the reaction SiClF* → SiF* + Cl* on Si/Ti-terminated C54-TiSi2(131) (axes a < b < c) / optB88-vdW//rev-vdW-DF2 (remark: not checked against measurements) / surface reaction energy ΔE, each adsorbate in its own cell: -0.45 eV
SiMe4 adsorbed on Si(111), with one CH3 on each top Si atom, coverage 0.87 per nm², intact / r²SCAN+rVV10 / total Bader charge summed over the adsorbate atoms, net of nuclear charge: 0.00 e / shift in the local vacuum level above the surface upon adsorption: -0.01 eV
4H-silicon carbide [P6₃mc], Ti_C defect, lattice site of multiplicity 2 and Wyckoff letter b, bonded to 4 Si, bond lengths averaging 1.88 Å / r2SCAN meta-GGA / nearest-neighbour distance d_NN of Ti (neighbour: Si), charge -1: 2.22 angstrom / magnitude of the Ti displacement from its lattice site for defect charge -1: 1.34 angstrom
NH₂/NH₃-terminated AlN(0001), with NH₂ on 3/4 and NH₃ on 1/4 of the topmost Al atoms, reaction Ru(C6H6)(chd) → Ru(C6H6)* + chd (Ru(C6H6)(chd) = (benzene)(1,3-cyclohexadiene)ruthenium), A = 1.00 nm², P = 10 Pa / transition-state theory on optB88-vdW//r²SCAN+rVV10 (remark: r2SCAN+rVV10 missed its lab check on sticking probabilities; a lower path may exist; a spin crossing wasn't calculated; the path was followed in a higher electronic state; the polar slab has an unscreened field) / k_B T² d ln k/dT for the reaction from the adsorbed state at 250 °C: 2.59 eV / log10 of the rate constant from the adsorbed state in s⁻¹ at 250 °C: -10.4 / log k_b (base 10, backward reaction, s⁻¹) at 250 °C: 8.2 / log10 of the reaction probability at 250 °C: -21.6
HfO₂ (Pca2₁) doped with Ti at 12.5% of the cation sublattice, no applied stress, Hf₂₈Ti₄O₆₄ quasirandom supercell (one configuration), homogeneous reversal via polar-spacer layer interchange / r²SCAN+rVV10 / mean anion displacement between the two polarization states, relative to the cations: 0.561 angstrom / effective charge per anion over the polarisation reversal path: -1.96 e
trigonal tantalum hemicarbide (Ta₂C) [P3̄m1], Ag_C defect, rich conditions defined by equilibrium with the elemental solids or by vacancy formation energies falling to zero, other intermetallic or compound phases disregarded / r2SCAN meta-GGA (remark: not checked against measurements) / solution energy of Ag under Ta-rich conditions, relative to bulk Ag: 7.05 eV / solution energy of Ag under C-rich conditions, relative to bulk Ag: 9.24 eV
amorphous mixed oxide of indium, gallium and zinc in the atomic proportions 1:3:6, O atom (neighbours Ga at 1.84 Å (which has 3 O), Ga at 1.85 Å (4 O), Zn at 1.96 Å (4 O); 3.06 Å from the defect) at an O vacancy (charge +1; the missing O was bonded to 2 Ga and 2 Zn; nearest metals Ga at 1.9 Å, Zn at 2.4 Å, Zn at 2.4 Å, Ga at 2.7 Å and Ga at 3.5 Å) / HSE06 on r²SCAN geometries (remark: not checked against measurements; a learned potential made the glass; this form is never the stable one in HSE06) / isotropic ¹⁷O hyperfine constant a_iso: -39.9 MHz / principal ¹⁷O HFCC (smallest in magnitude): -25.8 MHz / intermediate-magnitude principal value of the ¹⁷O hyperfine tensor: -26.1 MHz / ¹⁷O hyperfine principal value (largest in magnitude): -67.8 MHz
fluorine substituting for oxygen in amorphous indium gallium oxide with In:Ga = 1:5, at an O site with original bond lengths of 1.84 and 1.87 Å (Ga–O) and 2.09 Å (In–O) / HSE06 hybrid DFT (remark: a learned potential made the glass; not checked against measurements; one site in one model; includes a lasting rearrangement of the glass) / (+/-) thermodynamic transition level below the conduction band edge: -0.33 eV
BH₂Br(ads) → BH₂(ads) + Br(ads) on the Mo(111) surface / optB88-vdW//rev-vdW-DF2 (remark: the same calculation in rev-vdW-DF2 missed its lab check; no saddle, as the path falls straight to the products; a reactant or product has no intact minimum) / highest energy on the proposed pathway, relative to the vapour-phase reactant: -2.29 eV
the gas-phase dissociative ionization e⁻ + Y(OMe)3 → Y(OMe)2⁺ + OCH3 + 2 e⁻ / B2GP-PLYP-D3(BJ)//ωB97X-D3(BJ) (remark: not checked against measurements) / thermodynamic threshold energy at 0 K: 10.18 eV
the gas-phase reaction WO(OtBu)4 → WO(OtBu)3 + OtBu / PBE0-D3(BJ) / W-O bond length to the leaving ligand in the reactant: 1.892 angstrom / total Mayer-Wiberg bond order to the leaving ligand: 0.84 / relaxed force constant (1/compliance constant) of the scissile bond: 338 N/m / sum of Bader atomic charges over the leaving ligand in the reactant: -0.55 e / vertical bond dissociation energy, electronic energy only: 460 kJ mol⁻¹
amorphous mixed oxide of indium, gallium and zinc in the atomic proportions 4:1:1, In atom (bonded to 5 O; 3.59 Å from the defect) at an O vacancy holding two H (charge +2; as one H on metal and a hydroxyl; the missing O was bonded to 4 In; nearest metals In at 2.1 Å, In at 2.2 Å, In at 2.3 Å, In at 2.7 Å and In at 3.6 Å) / LAK on r²SCAN geometries (remark: such values missed their lab check, which had only other elements; a learned potential made the glass; includes a lasting rearrangement of the glass) / QCC C_Q for In-115: 202 MHz